{"formula": "amorphous Ga2O3", "case": "O atom (bonded to 3 Ga; to 4 Ga without the defect; 3.78 Å from the defect) at an O vacancy holding two H (charge 0; as two H on metals; the missing O was bonded to 3 Ga; nearest metals Ga at 1.8 Å, Ga at 1.8 Å, Ga at 2.5 Å, Ga at 3.1 Å and Ga at 3.5 Å)", "xc": "r2SCAN meta-GGA", "remark": "such values missed their lab check; a learned potential made the glass; the sign means little, as η is near 1", "quadrupole coupling C_Q of ¹⁷O [MHz]": -2.94, "field-gradient asymmetry η": 0.93}
{"formula": "non-crystalline In-Zn oxide of metal composition In:Zn = 1:1", "case": "O atom (bonded to 2 In and 2 Zn at 1.89 to 2.15 Å), defect-free, melt-quenched sample 4", "xc": "HSE06 on r2SCAN geometries", "remark": "such values missed their lab check; a learned potential made the glass", "quadrupole coupling C_Q of ¹⁷O [MHz]": 1.75}
{"formula": "an intermediate of the gas-phase ligand exchange ZrCl4 + AlH(CH3)2 → ZrHCl3 + Al(CH3)2Cl", "case": "singlet, with both the old and the new bonds", "xc": "ωB97X-D3(BJ)", "entropy at 298 K and 1 bar relative to the separated reactants [J/(mol K)]": -174.4, "Zr-Al distance (additional bond between the two reactants) [Å]": 2.76, "Zr-Al Mayer bond order (additional bond between the two reactants)": 0.26, "Zr-C distance (additional bond between the two reactants) [Å]": 2.64, "Zr-C Mayer bond order (additional bond between the two reactants)": 0.33, "total Hirshfeld charge on the first reactant's atoms [e]": -0.13}
{"formula": "α-aluminium oxide", "sg": "R-3c", "case": "C atom occupying an O lattice site complexed with the H interstitial (C_O–H_i), charge +1, C1 symmetry, atom: the defect's H, with 1 C and 2 Al as neighbours", "xc": "r2SCAN meta-GGA", "on-site force constant (stiffest axis, with all other atoms held) [eV/Å²]": 35.5, "on-site force constant (middle axis, with all other atoms held) [eV/Å²]": 5.34, "on-site force constant (softest axis, with all other atoms held) [eV/Å²]": 4.11, "harmonic zero-point energy with H less that with D [meV]": 94}
{"formula": "2H-WS2", "sg": "P63/mmc", "case": "Ga on W's site", "xc": "r2SCAN+rVV10 with HSE06 band edges", "remark": "a lower state may be missing; this method missed its lab check", "highest stable charge [e]": 0.00}
{"formula": "ruthenium replacing one host atom in the outermost plane of the molybdenum (110) surface", "xc": "rev-vdW-DF2", "height of Ru above the clean surface's top atoms [Å]": -0.10, "displacement of Ru from the lattice site [Å]": 0.10, "distance from Ru to the nearest Mo [Å]": 2.59, "Bader charge of Ru [e]": -0.72, "largest displacement of a host atom [Å]": 0.03}
{"formula": "surface reaction Si3H8* → SiH3SiHSiH3* + H* on the Ni-terminated δ-Ni2Si(100) surface (axes b < a < c)", "xc": "harmonic transition-state theory on optB88-vdW//rev-vdW-DF2", "remark": "the same calculation in rev-vdW-DF2 missed its lab check on barriers; an adsorbate has partly split; the barrier may be too low, as DFT didn't follow the whole path; it probably has a faster way to split", "log10 of the forward rate constant in s⁻¹ (200 °C)": 8.9, "log10 of the forward rate constant in s⁻¹ (300 °C)": 9.8, "log10 of the forward rate constant in s⁻¹ (400 °C)": 10.4}
{"formula": "bare (110) face of tungsten", "case": "HfI4 adsorbed on a full inhibitor layer of butanethiol (bound by BuSH → C4H9* + S* + ½ H2; 2.7 per nm²), less one molecule per cell,, in-plane cell area 1.48 nm²", "xc": "r2SCAN+rVV10", "shortest distance from the molecule's Hf to the surface's W [Å]": 2.86, "shortest distance from the molecule's Hf to an inhibitor's S [Å]": 2.52, "height of the precursor's Hf above the undisturbed layer's top heavy atom [Å]": -2.1, "net Bader charge of the adsorbed molecule [e]": -0.34}
{"formula": "CH3 on a β-Si3N4(0001) substrate with NH2 and NH areal densities of 6.0 and 6.0 nm⁻², respectively", "case": "adsorbed without dissociation, 0.67/nm²", "xc": "HSE06-D3//r2SCAN+rVV10", "remark": "not checked against measurements", "adsorption energy (negative if bound) [eV]": -0.17}
{"formula": "single O-for-Ru substitution 4.3 Å under the terminating Al plane of RuAl(100)", "case": "O shifts off the site during geometry optimization", "xc": "rev-vdW-DF2", "height of O above the clean surface's top atoms [Å]": -5.11, "displacement of O from the lattice site [Å]": 1.12, "distance from O to the nearest Al [Å]": 1.86, "Bader charge of O [e]": -1.42, "largest displacement of a host atom [Å]": 0.08}
{"formula": "the Σ5 (740)/(810)[001] asymmetric tilt grain boundary in diamond-cubic Si", "xc": "r2SCAN meta-GGA", "remark": "not checked against measurements", "work of separation [J/m²]": 2.85}
{"formula": "trimethylaluminium on clean Cu(110)", "case": "adsorbed without dissociation, 0.93/nm²", "xc": "r2SCAN+rVV10", "remark": "this method missed its lab check", "adsorption energy (against half a free Al2Me6 molecule) [eV]": -1.32}